DFT results

Task: estimate the revPBE result for the (111) face of cubic AuCd₃ (Pm3̄m) (4.9 Å thick film).
Answer: calculated band gap 0.00 eV

Q: What does DFT (PBE) give for a (100)-oriented slab of platinum digermanide (thickness ≈ 12 Å, Pb substituted for the outermost Ge)?
A: The calculated band gap is 0.00 eV.